pristine am-InGaZnO4 surface, surface O atom (bonded to 2 Zn, and to C of the adsorbate; 0.8 Å below the adsorbate-free surface's top heavy atom) beside intact adsorbed hexafluorobutadiene, coverage 0.86 per nm² | r2SCAN+rVV10 (remark: one small patch, and a learned potential made the glass; a bond of the surface opens) | d_min(O–Zn): 1.90 angstrom | longest O–Zn bond length: 1.96 angstrom | O–C bond length to the adsorbate: 1.36 angstrom
HCl on Pt(111) precovered with 0.25 ML O in fcc sites, (2×2) cell, coverage 0.94 per nm², reacted: split into Cl (on Pt) and H (on O), 1 Cl-H bond opened | r2SCAN+rVV10 (remark: not checked against measurements; other products may be lower) | energy change on reactive adsorption of the gas-phase molecule (negative if exothermic): -1.02 eV
p(2×2)-O/Ir(111) (0.25 ML, fcc hollow), O atom (bonded to S, and to Ir of the surface; one of 2 alike) of intact adsorbed SO2, coverage 0.98 per nm² | RPBE ΔSCF on r2SCAN+rVV10 geometries (remark: not checked against measurements; a bond of the surface opens) | O 1s binding energy shift relative to O bonded to S in gas-phase SO2 (work function of the adsorbate-free surface added): -3.80 eV
Ti2AlN (P63/mmc), H trapped at a vacancy of Ti, H next to 1 Al and 2 Ti | r²SCAN (remark: rough, from a coarse k-mesh) | V_rel: 0.4 Å^3
C adatom overlayer on Ru(10-15), 1.35 nm² cell | r2SCAN+rVV10//rev-vdW-DF2 (remark: the surface itself rearranges) | adsorbate formation energy averaged over the layer, 8.9 nm⁻², with chemical potentials set by CH4(g) and H2(g): 1.44 eV | adsorbate formation energy averaged over the layer, 12.6 nm⁻², with chemical potentials set by CH4(g) and H2(g): 1.62 eV | adsorbate formation energy averaged over the layer, 13.3 nm⁻², with chemical potentials set by CH4(g) and H2(g): 1.72 eV
self-trapped holes (a peroxide at charge +2) in amorphous In-Ga-Zn oxide (In:Ga:Zn = 2:1:2), on atoms within a few Å of an O site at the top of the valence band, originally bonded to In at 2.02 Å, In at 2.08 Å, Zn at 2.14 Å | HISS (remark: a learned potential made the glass; not checked against measurements, and a related check on crystals missed; a single hole may be bound too weakly; one site in one model; includes a lasting rearrangement of the glass) | (2+/1+) double donor level below the conduction band: 1.25 eV | (1+/0) donor level below the conduction band: 2.45 eV | (2+/1+) double donor level above the valence band: 1.89 eV | (1+/0) donor level above the valence band: 0.70 eV
gas-phase reaction GeH3(hmds) → GeH3 + hmds, hmds: bis(trimethylsilyl)amido | a collision-limit estimate on ωB97M(2)//PBE0-D3(BJ) (remark: not checked against measurements) | log10 of an upper bound on the high-pressure rate constant in s⁻¹ at 200 °C: -22.2 | log10 of an upper bound on the high-pressure rate constant in s⁻¹ at 300 °C: -14.9 | log10 of an upper bound on the high-pressure rate constant in s⁻¹ at 400 °C: -9.8
NO(ads) on TiN(100), mixed N–Ti termination, 1.07 nm² cell | r2SCAN+rVV10//rev-vdW-DF2 (remark: not checked against measurements) | mean adsorption energy per adsorbate at 0.9 per nm² (negative values mean binding): -2.07 eV | mean adsorption energy per adsorbate at 3.7 per nm² (negative values mean binding): -1.63 eV | mean adsorption energy per adsorbate at 7.5 per nm² (negative values mean binding): -1.61 eV | mean adsorption energy per adsorbate at 9.3 per nm² (negative values mean binding): -1.59 eV | mean adsorption energy per adsorbate at 11.2 per nm² (negative values mean binding): -1.60 eV | mean adsorption energy per adsorbate at 15.8 per nm² (negative values mean binding): -1.34 eV
Al2O3 (amorphous, 7.2 surface OH per nm²), C atom (bonded to 3 H and N; C-N 1.46 Å) of intact adsorbed Mo(NMe2)4, coverage 0.90 per nm² | HSE06 ΔSCF on r2SCAN+rVV10 geometries (remark: its lab check passed, but had no case like this; one small patch, and a learned potential made the glass; the surface is metastable, as it has a lower form; at best metastable, as a reacted form is lower) | carbon 1s ionisation energy referred to the adsorbate-free surface's vacuum level after calibration against a single measured line: 290.16 eV
gas-phase dissociative ionization e⁻ + Zn(OSiMe3)2 → Zn(OSiMe3)⁺ (rearranged) + OSiMe3 + 2 e⁻ | ωB97M-V//ωB97X-D3(BJ) (remark: not checked against measurements) | 0 K thermochemical threshold energy: 10.43 eV
NH2/NH-terminated β-Si3N4(0001) (6.0 and 6.0 nm⁻², respectively), reaction N-SiH2(NEt2)* + H → N-SiH(NEt2)* + H2 (hydrogen abstraction by a radical; following N-H* + SiH2(NEt2)2 → N-SiH2(NEt2)* + HNEt2; the grafted Si is bonded to one NH of the surface), 1.50 nm² cell | RPBE//r2SCAN+rVV10 (remark: not checked against measurements; no saddle was found) | effective activation barrier E_eff (maximum height of any state above any preceding state, desorption included): 0.00 eV
gas-phase dissociative ionization e⁻ + tBuCOOH → (CH3)2CC(O)OH⁺ (rearranged) + CH3 + 2 e⁻, parent molecule: pivalic acid | ωB97M-V//ωB97X-D3(BJ) | 0 K thermochemical threshold energy: 10.39 eV